- amorphous SiO2 with 4.1 OH per nm², C atom (in a molecule with no bond to the surface; bonded to O and Ru; C-O 1.14 Å, C-Ru 1.93 Å; one of 2 alike) of intact adsorbed tricarbonyl(1,3-cyclohexadiene)ruthenium, coverage 0.69 per nm²: r2SCAN ΔSCF on r2SCAN+rVV10 geometries (remark: not checked against measurements; one small patch, and a learned potential made the glass; the surface is metastable, as it has a lower form) core-level C 1s binding-energy shift (relative to C bonded to O and Ru in gaseous Ru(chd)(CO)3) -0.28 eV, initial-state part of the C 1s shift (relative to C bonded to O and Ru in gaseous Ru(chd)(CO)3) 0.33 eV, final-state (screening) part of the C 1s shift (relative to C bonded to O and Ru in gaseous Ru(chd)(CO)3) -0.61 eV
- Ru(0001), with a quarter layer of O in hcp hollows (2×2), C atom (in C14H17Ru; bonded to 2 H and C, and to 2 Ru of the surface) of the adsorbed product of the step Ru(EtCp)2 → C14H17Ru* + H* (Ru(EtCp)2 dissociates at a C-H bond of an ethyl's CH3), coverage 0.99 per nm²: r2SCAN ΔSCF on r2SCAN+rVV10 geometries (remark: not checked against measurements; the product may have lower forms) shift in carbon 1s binding energy from that of carbon bonded to H, 2 C and Ru in gaseous bis(ethylcyclopentadienyl)ruthenium, 1.43, 1.43 and 2.18 Å from its non-hydrogen neighbors, once the adsorbate-free surface's work function is added -1.06 eV, initial-state part of the C 1s shift (relative to C bonded to H, 2 C and Ru in gaseous Ru(EtCp)2, 1.43, 1.43 and 2.18 Å from its heavy neighbours, after adding the adsorbate-free surface's work function) 1.39 eV, final-state (screening) part of the C 1s shift (relative to C bonded to H, 2 C and Ru in gaseous Ru(EtCp)2, 1.43, 1.43 and 2.18 Å from its heavy neighbours, after adding the adsorbate-free surface's work function) -2.45 eV
- bare alpha-Al2O3 (0001), C atom (in CH3; bonded to 3 H, and to Al of the surface) of reacted AlMe2(OiPr) (split into C4H10AlO (on Al and O) and CH3 (on Al)), adsorbate coverage of 0.73 per nm²: HSE06 ΔSCF on r2SCAN+rVV10 geometries (remark: not checked against measurements; other products may be lower) C 1s binding energy shift relative to C bonded to 3 H and Al in gas-phase AlMe2(OiPr) -0.71 eV
- bare Mo(110) slab, C atom (bonded to 3 H and C) of intact adsorbed RuCpEt(CO)2, adsorbate coverage of 0.89 per nm²: r2SCAN ΔSCF on r2SCAN+rVV10 geometries (remark: not checked against measurements) core-level C 1s binding-energy shift (relative to C bonded to 3 H and C in gaseous RuCpEt(CO)2, after adding the adsorbate-free surface's work function) -0.88 eV, initial-state part of the C 1s shift (relative to C bonded to 3 H and C in gaseous RuCpEt(CO)2, after adding the adsorbate-free surface's work function) 1.03 eV, final-state (screening) part of the C 1s shift (relative to C bonded to 3 H and C in gaseous RuCpEt(CO)2, after adding the adsorbate-free surface's work function) -1.91 eV
- bare (0001) face of beta-Si3N4, C atom (bonded to H and 2 C, and to Si of the surface; C-C 1.47 to 1.57 Å, C-surface Si 1.95 Å) of intact adsorbed aniline, adsorbate coverage of 0.67 per nm²: HSE06 ΔSCF on r2SCAN+rVV10 geometries (remark: not checked against measurements; the surface is metastable, as it has a lower form) core-level C 1s binding-energy shift (relative to C bonded to H and 2 C in gaseous aniline, 1.39 and 1.39 Å from its heavy neighbours) 0.21 eV
- OH-terminated m-HfO2(-111) (terminal OH: 2.3 nm⁻², bridging OH: 2.3 nm⁻²), C atom (in C12H14Hf; bonded to 3 H and C; 2.4 Å above the adsorbate-free surface's top heavy atom) of the adsorbed product of the step O-H* + O-Hf(MeCp)2(OMe)* → (O)2Hf(MeCp)2* + MeOH (earlier: Hf(MeCp)2Me(OMe) binds at O-H and loses Me as CH4), adsorbate coverage of 0.76 per nm²: HSE06 ΔSCF on r2SCAN+rVV10 geometries (remark: not checked against measurements; the product may have lower forms) core-level C 1s binding-energy shift (relative to C bonded to 3 H and C in gaseous Hf(MeCp)2Me(OMe)) -0.25 eV
- bare amorphous InGaZnO4, C atom (in C2H5O; bonded to 2 H, O and C) of reacted Si(OEt)4 (split into C6H15O3Si (on O and Zn) and C2H5O (on Zn)), coverage 0.86 per nm²: HSE06 ΔSCF on r2SCAN+rVV10 geometries (remark: not checked against measurements; one small patch, and a learned potential made the glass; other products may be lower) core-level C 1s binding-energy shift (relative to C bonded to 2 H, O and C in gaseous Si(OEt)4) -0.11 eV
- clean NiAl(110) slab, C atom (bonded to O and Co, and to Ni of the surface) of intact adsorbed Co(CO)3(NO), adsorbate coverage of 1.08 per nm²: r2SCAN ΔSCF on r2SCAN+rVV10 geometries (remark: not checked against measurements) ΔBE(C 1s) vs. C bonded to O and Co in Co(CO)3(NO)(g), bare-surface work function added -3.30 eV, initial-state part of the C 1s shift (relative to C bonded to O and Co in gaseous Co(CO)3(NO), after adding the adsorbate-free surface's work function) -0.19 eV, final-state (screening) part of the C 1s shift (relative to C bonded to O and Co in gaseous Co(CO)3(NO), after adding the adsorbate-free surface's work function) -3.11 eV
- bare Rh(111) slab, C atom (in CH3; bonded to 3 H, and to 3 Rh of the surface; one of 2 alike) of reacted InMe3 (split into CH3In (on Rh) and 2 × CH3 (on Rh)), adsorbate coverage of 1.01 per nm²: r2SCAN ΔSCF on r2SCAN+rVV10 geometries (remark: not checked against measurements; other products may be lower) C 1s core-level shift (CLS) referenced to C with 3 H and one In as bonded neighbors in the free TMIn molecule, corrected by adding the work function of the adsorbate-free surface -0.13 eV, initial-state part of the C 1s shift (relative to C bonded to 3 H and In in gaseous InMe3, after adding the adsorbate-free surface's work function) 2.78 eV, final-state (screening) part of the C 1s shift (relative to C bonded to 3 H and In in gaseous InMe3, after adding the adsorbate-free surface's work function) -2.91 eV
- (SH + H)/Ge(100)-(2×1) (one pair per dimer, all SH on one side of the row), C atom (in C3H9Si; bonded to 3 H and Si; one of 3 alike) of the adsorbed product of the step S-H* + SiMe3(NMe2) → S-SiMe3* + HNMe2, adsorbate coverage of 0.78 per nm²: r2SCAN ΔSCF on r2SCAN+rVV10 geometries (remark: not checked against measurements; the product may have lower forms) C 1s binding energy shift vs. C bound to 3 H and Si in gas-phase DMATMS -0.78 eV, C 1s BE shift (initial-state only, vs. C bound to 3 H and Si in TMSDMA gas) 0.74 eV, final-state term of ΔE_B(C 1s) relative to C bonded to 3 H and Si in gaseous (CH3)3SiN(CH3)2 -1.52 eV
- clean (010)-oriented NiSi surface (Pnma convention, b shorter than a and c), C atom (bonded to 2 H and 2 C) of intact adsorbed EtCOOH, adsorbate coverage of 0.89 per nm²: r2SCAN ΔSCF on r2SCAN+rVV10 geometries (remark: not checked against measurements; the thin slab distorts; the surface is metastable, as it has a lower form; at best metastable, as a reacted form is lower; a bond of the surface opens) core-level C 1s binding-energy shift (relative to C bonded to 2 H and 2 C in gaseous EtCOOH, after adding the adsorbate-free surface's work function) -1.99 eV, initial-state part of the C 1s shift (relative to C bonded to 2 H and 2 C in gaseous EtCOOH, after adding the adsorbate-free surface's work function) 0.09 eV, final-state (screening) part of the C 1s shift (relative to C bonded to 2 H and 2 C in gaseous EtCOOH, after adding the adsorbate-free surface's work function) -2.08 eV
- Si(100)-(2×1) with two H atoms per dimer, one at each end, C atom (in C3H8N; bonded to 3 H and N) of the adsorbed product of the step Si-H* + Hf(NEtMe)4 → Si-NEtMe* + HfH(NEtMe)3, adsorbate coverage of 0.85 per nm²: PBEsol ΔSCF on r2SCAN+rVV10 geometries (remark: not checked against measurements; the product may have lower forms) change in C 1s binding energy from its value for C bonded to 3 H and one N in tetrakis(ethylmethylamido)hafnium(IV) vapour -0.55 eV
- clean RuAl(110) slab, C atom (in C14H17Ru; bonded to H and 2 C, and to 2 Ru of the surface) of reacted Ru(EtCp)2 (split into C14H17Ru (on Al and Ru) and H (on Ru)), adsorbate coverage of 1.00 per nm²: PBEsol ΔSCF on r2SCAN+rVV10 geometries (remark: not checked against measurements; other products may be lower) shift in carbon 1s binding energy from that of carbon bonded to H, 2 C and Ru in gaseous bis(ethylcyclopentadienyl)ruthenium, 1.43, 1.43 and 2.18 Å from its non-hydrogen neighbors, once the adsorbate-free surface's work function is added -0.40 eV
- bare TiN(100), C atom (bonded to 3 H and C; one of 2 alike) of intact adsorbed tricarbonyl(2,3-dimethylbutadiene)ruthenium, coverage 0.86 per nm²: PBEsol ΔSCF on r2SCAN+rVV10 geometries (remark: not checked against measurements; the hole is probably overscreened in this small cell; a charge-transfer final state, so the main line may lie higher) core-level C 1s binding-energy shift (relative to C bonded to 3 H and C in gaseous Ru(dmbd)(CO)3, after adding the adsorbate-free surface's work function) -2.25 eV
- bare (001) surface of C54-TiSi2, C atom (bonded to 3 H and Si, and to Ti of the surface; one of 2 alike) of intact adsorbed SiMe3(NHSiMe3), adsorbate coverage of 0.64 per nm²: RPBE ΔSCF on r2SCAN+rVV10 geometries (remark: not checked against measurements; the thin slab distorts; the surface is metastable, as it has a lower form; a bond of the surface opens) core-level C 1s binding-energy shift (relative to C bonded to 3 H and Si in gaseous SiMe3(NHSiMe3), after adding the adsorbate-free surface's work function) -1.31 eV
- bare MgO(100), C atom (bonded to 3 H and Ga; one of 3 alike) of intact adsorbed GaMe3, coverage 0.71 per nm²: HSE06 ΔSCF on r2SCAN+rVV10 geometries (remark: not checked against measurements) chemical shift ΔE_b of the C 1s core level relative to C with 3 H and one Ga as bonded neighbours in an isolated Ga(CH3)3 molecule -1.53 eV
- bare Cu(111) slab, C atom (in C3H9GeO3; bonded to 3 H and O; one of 3 alike) of reacted Ge(OMe)4 (split into C3H9GeO3 (on Cu) and CH3O (on Cu)), adsorbate coverage of 1.14 per nm²: r2SCAN ΔSCF on r2SCAN+rVV10 geometries (remark: not checked against measurements; other products may be lower; the hole is probably overscreened in this small cell; a charge-transfer final state, so the main line may lie higher) core-level C 1s binding-energy shift (relative to C bonded to 3 H and O in gaseous Ge(OMe)4, after adding the adsorbate-free surface's work function) -0.85 eV, final-state (screening) part of the C 1s shift (relative to C bonded to 3 H and O in gaseous Ge(OMe)4, after adding the adsorbate-free surface's work function) -1.68 eV
- SiO2 on the polar faces of 4H-SiC, C atom (bonded to 1 H at 1.08 Å and 3 Si at 1.86 to 1.87 Å; bonded to the added H; 0.8 Å into the 4H-SiC from the interface at the C face (000-1) of 4H-SiC) at interstitial H (charge 0; spin moment 1 μB; 0.3 Å into the amorphous SiO2 from the interface at the C face (000-1) of 4H-SiC) in a stack: r2SCAN ΔSCF on HSE06 geometries (remark: atoms' shifts narrowly missed their lab check; one small model of the interface; the mean of any spin-split line) shift in the carbon 1s core-electron binding energy from its mean inside the pristine 4H-SiC 0.06 eV